Calculated properties

r²SCAN+rVV10 run on R-3m YOF(0001) grown on C2/c BiO2(111) finished: work of separation = 1.19 J/m², shortest distance across = 2.28 Å, interface dipole = -0.535 eV
r²SCAN+rVV10 with HSE06 band edges run on Fm-3m Na2O(111) on P-3m1 Pr2O3(0001), fit 3 (remark: 4f levels left out) finished: valence offset (film less substrate) = 2.19 eV, conduction offset (film less substrate) = 0.583 eV
DFT (r2SCAN) run on tantalum monoboride (Fm-3m) finished: shear modulus = 169 GPa, Young's modulus = 417 GPa
r²SCAN+rVV10 with HSE06 band edges run on P6/mmm YGa2(11-20) on Fm-3m MgO(100), fit 2 (remark: this method failed a lab check: a barrier's change between two metals on one substrate) finished: electron barrier = 3.38 eV, hole barrier = 3.31 eV
r²SCAN+rVV10 with HSE06 band edges run on Fm-3m CaF2(110) on Fm-3m AgCl(110), fit 3 finished: valence offset (film less substrate) = -4.48 eV, conduction offset (film less substrate) = 2.65 eV
r²SCAN+rVV10 run on Fm-3m Ag(111) grown on Fm-3m Na2Te(111) (remark: this method failed a lab check: work of separation) finished: work of separation = 0.531 J/m²
r²SCAN+rVV10 with HSE06 band edges run on F-43m ZnTe(110) on Fm-3m Mg2Ge(110) finished: valence offset (film less substrate) = -0.853 eV, conduction offset (film less substrate) = 0.759 eV
DFT (PBEsol) run on Cu2Mg9S10 (P-3m1) finished: density = 3.11 g/cm³, energy above competing phases = 37 meV/atom
r²SCAN+rVV10 run on P63mc AlN(11-20) on Pna21 CdP2(010), fit 3 finished: work of separation = 0.695 J/m², shortest distance across = 2.39 Å, interface dipole = -0.147 eV
r²SCAN+rVV10 with HSE06 band edges run on I4/mmm K2HgO2(001) on I4/mmm Rb2HgO2(101), fit 2 finished: valence offset (film less substrate) = 0.109 eV, conduction offset (film less substrate) = 0.00326 eV
DFT (r2SCAN) run on FeCo3Si8 (Pm-3m) finished: bulk modulus = 196 GPa
r²SCAN+rVV10 with HSE06 band edges run on 4H SiC(10-10) on R-3m CuGaO2(11-20) finished: valence offset (film less substrate) = -0.367 eV, conduction offset (film less substrate) = 0.334 eV
r²SCAN+rVV10 run on Cu(001) on WO3(−101) (monoclinic tungsten trioxide structure) finished: spacing = 1.48 Å
r²SCAN+rVV10 with HSE06 band edges run on R-3m Sb2Te3(0001) on Immm CsS(101) finished: valence offset (film less substrate) = 0.0359 eV, conduction offset (film less substrate) = -2.46 eV
r²SCAN+rVV10 with HSE06 band edges run on C2/m Ni3Sn4(100) on P6_3mc BeO(10-10) (remark: this method failed a lab check: a barrier's change between two metals on one substrate) finished: electron barrier = 4.84 eV, hole barrier = 4.75 eV
r²SCAN+rVV10 with HSE06 band edges run on Fm-3m Cu(110) on R-3m TlBiS2(0001) (remark: this method failed a lab check: a barrier's change between two metals on one substrate) finished: hole barrier = 0.573 eV